hybrid DFT (HSE06) run on alpha-Al2O3 (space group R-3c), Ga on Al's site (remark: some electrons of Ga_Al(-2) may be the host's own) finished: total magnetisation (charge state -2) = 0 Bohr magnetons
hybrid DFT (HSE06) run on wurtzite ZnO (space group P63mc), Cu on Zn's site next to Na on Zn's site finished: total magnetisation (charge state 0) = 2 Bohr magnetons, total magnetisation (charge state -1) = 1 Bohr magnetons
hybrid DFT (HSE06) run on cubic diamond (carbon), Si_C defect finished: total magnetisation (charge state 0) = 0 Bohr magnetons
hybrid DFT (HSE06) run on bixbyite indium sesquioxide (space group Ia-3, no. 206), C_O–V_O complex finished: total magnetisation (charge state 0) = 0 Bohr magnetons
hybrid DFT (HSE06) run on zinc-blende SiGe (space group F-43m, no. 216), B_Si–F_i complex, atomically ordered alloy (remark: B_Si–F_i(0) can rearrange into a lower defect; B_Si–F_i can rearrange into a lower defect) finished: total magnetisation (charge state 0) = 0 Bohr magnetons
hybrid DFT (HSE06) run on beta-Si3N4 (space group P63/m), Mg on Si's site next to Si on N's site finished: total magnetisation (charge state +3) = 0 Bohr magnetons, total magnetisation (charge state +1) = 0 Bohr magnetons, total magnetisation (charge state 0) = 1 Bohr magnetons, total magnetisation (charge state -1) = 0 Bohr magnetons, total magnetisation (charge state -2) = 1 Bohr magnetons, total magnetisation (charge state -3) = 0 Bohr magnetons
hybrid DFT (HSE06) run on baddeleyite (zirconium oxide), Si_Zr–Ti_Zr complex (remark: some electrons of Si_Zr–Ti_Zr(-3) may be the host's own; another spin is within 0.1 eV) finished: total magnetisation (charge state -3) = 1 Bohr magnetons
hybrid DFT (HSE06) run on MgO (magnesia), B_Mg–Na_Mg complex finished: total magnetisation (charge state +1) = 1 Bohr magnetons, total magnetisation (charge state 0) = 0 Bohr magnetons, total magnetisation (charge state -1) = 1 Bohr magnetons, total magnetisation (charge state -2) = 0 Bohr magnetons
hybrid DFT (HSE06) run on baddeleyite-type hafnium dioxide, N_O defect (remark: N_O(+5) may not be converged) finished: total magnetisation (charge state +5) = 0 Bohr magnetons
hybrid DFT (HSE06) run on InGaZnO4 (space group P2/m), vacancy of In next to interstitial H, an ordered alloy (remark: the host may rearrange around v_In–H_i(+1)) finished: total magnetisation (charge state +1) = 1 Bohr magnetons
hybrid DFT (HSE06) run on monoclinic HfZrO4 (hafnium zirconate) (space group Pc, no. 7), Y_Zr defect, atomically ordered alloy (remark: the host may rearrange around Y_Zr(+1)) finished: total magnetisation (charge state +1) = 2 Bohr magnetons
hybrid DFT (HSE06) run on tetragonal ZrSiO4 (zirconium orthosilicate) (space group I4_1/amd, no. 141), V_Si defect (remark: the host may rearrange around v_Si(-1); v_Si can rearrange into a lower defect) finished: total magnetisation (charge state -1) = 1 Bohr magnetons